Simulation summary

We ran LDA on RuCoSn2 in P6/mmm and found that its net spin moment is 0.04 μ_B/atom. When Ti2Ni2GeSi3 in Pm is calculated with PET-OMat-S (machine-learned potential), the volume is 14.1 A^3/atom. When CuAg₃Co₂ in P2/m, #10 is calculated with EAM (force field), the bulk modulus B_0 is 134 GPa. We ran revPBE on elemental iron in Fm3̄m, #225 (remark: doubtful) and found that its bulk modulus B_0 is 283 GPa. In the lab, Fe (Im-3m) shows a bulk modulus of 173 GPa (single crystal, from single-crystal elastic constants). We ran GGA-PBE on TaKO₂S in P4mm, #99 and found that its calculated direct band gap is 2.351 eV. When Mg₂PBr in P3m1, #156 is calculated with PET-MAD-S 1.6 (machine-learned potential) (remark: without LO-TO splitting), the highest phonon wavenumber at q = 0 (without LO–TO splitting) is 333 cm^-1. When ordered W₀.₂₅Mo₀.₇₅Te₂ in Pm, #6 is calculated with r2SCAN+rVV10 (remark: doubtful: it includes the strain energy of another functional's geometry), the formation enthalpy is -0.24 eV atom⁻¹. When an atomically thin sheet of CdCaCl₄ (+3% uniaxial strain in its plane, at right angles to a shortest lattice vector, other dimensions held) is calculated with GGA-PBE, the wavenumber of the lowest-lying optical phonon at the Brillouin zone centre (negative if imaginary) is 55.19 cm^-1. We ran PET-OMat-S (machine-learned potential) on alpha-cristobalite-like carbon dioxide and found that its wavenumber of the lowest-lying optical phonon at the Brillouin zone centre (negative if imaginary) is 158.3 cm^-1. When NiMnHf₂ in P4/mmm, #123 is calculated with MACE-MPA-0 (machine-learned potential), the bulk modulus B_0 is 133 GPa. We ran GFN1-xTB (tight binding) on Mo₂WNbS₈ in Pmm2, #25 (-3% uniaxial strain along [010]) and found that its calculated bandgap is 0.00 eV. We ran PBE+U on cubic strontium titanium trioxide in Pm3̄m, #221 (remark: doubtful: it includes the strain energy of another functional's geometry) and found that its relative total energy (Amm2 phase taken as zero) is -1.47 meV atom⁻¹. When Ag5CuIn2 in Pmm2 (+2% uniaxial strain along [010]) is calculated with PET-OMAD-S (machine-learned potential), the volume is 17.1 A^3/atom. We ran r²SCAN on Zn₃Mn in Pm3̄m, #221 (remark: not the ground state) and found that its net spin moment is 0.77 μ_B/atom. When IrSn2 in Fm-3m is calculated with GGA-PBEsol, the bulk modulus B_0 is 129 GPa. When ordered AlAs₀.₂₅Sb₀.₇₅ in I4̄2m, #121 (-2.4% biaxial strain in the (001) plane) is calculated with GGA-PBEsol, the electron effective mass is 0.32 mₑ.